Crystal & Space group & System & Method & Remark & Result \\
\hline
ordered Si0.5Sn0.5(10-10) & P-3m1, no. 164 & film thickness: 14.7 Å, termination: H & HSE06 & - & E_vac − E_CBM 3.52 eV \\
ruthenium cobalt nickel silicide (Ru2Co2NiSi10) & C2/m, no. 12 & - & HSE06 & doubtful: it includes the strain energy of another functional's geometry & formation energy per atom -0.39 eV per atom \\
Mo4Co3Ir intermetallic & Pmm2, no. 25 & - & r2SCAN & - & average volume per atom 13.3 Å3/atom \\
Sr2AgGeSi2 & Fmmm, no. 69 & neutral O interstitial, 24-atom simulation cell & r2SCAN+D3(BJ) & doubtful: the average over energy may be far from the value at the Fermi level itself, and can even change the other way & average DOS within approximately ±0.4 eV of the Fermi level 0.215 states/eV per atom \\
La8As4PSe3 & R-3m & Y substituting for La (next to 3 As and 3 Se), 1 in 16 & optB88-vdW & - & average DOS within approximately ±0.4 eV of the Fermi level 0.379 states/eV per atom \\
rubidium barium copper antimonide (Rb9BaCu2Sb4) & P1, no. 1 & dopants on mutually distant sites & PBEsol & doubtful: the cells may differ in a second way, such as a distortion that only some of them made, so their differences needn't come from the stated change & pair interaction energy E_int (negative values indicate attraction) -0.923 eV \\
RbLiCl2 & Cmcm & S substituting for Cl (4-fold site), 1 in 24 & HSE06 & - & ΔE_sub 3.14 eV \\
BaMnF4 & Cmc21 & (010) surface, 22.6 Å film & PBEsol & not the ground state & E_vac − E_CBM 2.06 eV \\
Cr2NiCN & Cmc21 & - & PBEsol & - & optical reflectivity at a wavelength of 589 nm 56.19 %; RI at 589 nm 3.664; optical constant k at λ = 589 nm 3.421; RI at 193 nm 1.756; optical constant k at λ = 193 nm 2.299 \\
UBi2 & P4/nmm & (101) surface, 7.9 Å film & rVV10 & not the ground state; doubtful & total magnetic moment per atom 0.06 Bohr magnetons per atom \\
Cs2SnBr4I2 & I4/mmm & neutral Br vacancy, 36-atom cell, from the pure elements & PBEsol & - & formation energy E_f 1.38 eV \\
W4Cr5 intermetallic & I4/mmm, no. 139 & (110) surface, thickness t = 12.6 Å & PBEsol & - & specific surface energy 3.25 J/m^2 \\